DFT results

* a 2-atom Mo cluster on Si(100)-(2×1), with one H on each dimer atom, lowest form found, including any reaction with the surface: r2SCAN+rVV10 (remark: this method missed its lab check; it reacts with the surface, and a lower structure may well be missing) E_f/atom, referenced to the bulk metal 2.88 eV, mean adsorption energy per atom relative to free atoms (positive = exothermic) 3.10 eV